[PET-OMAD-S (machine-learned potential)] BeTa2 (I4/mcm): elastic constant C44 = 119.2 GPa, Poisson's ratio (Hill average) = 0.259, longitudinal speed of sound in a polycrystal = 4.628 km/s, transverse speed of sound in a polycrystal = 2.639 km/s, elastic Debye temperature = 358.5 K
[DFT (LDA)] cubic BaCl2 (Fm-3m): elastic constant C44 = 12.22 GPa, Poisson's ratio (Hill average) = 0.337, longitudinal speed of sound in a polycrystal = 3.891 km/s, transverse speed of sound in a polycrystal = 1.930 km/s, elastic Debye temperature = 207.3 K
[PET-OMat-S (machine-learned potential)] GaCuNi (P3m1): elastic constant C44 = 37.00 GPa, Poisson's ratio (Hill average) = 0.367, longitudinal speed of sound in a polycrystal = 4.614 km/s, transverse speed of sound in a polycrystal = 2.115 km/s, elastic Debye temperature = 304.5 K
[PET-OMAD-S (machine-learned potential)] hexagonal Li3Sb (P63/mmc): elastic constant C44 = 14.16 GPa, Poisson's ratio (Hill average) = 0.182, longitudinal speed of sound in a polycrystal = 4.395 km/s, transverse speed of sound in a polycrystal = 2.740 km/s, elastic Debye temperature = 335.5 K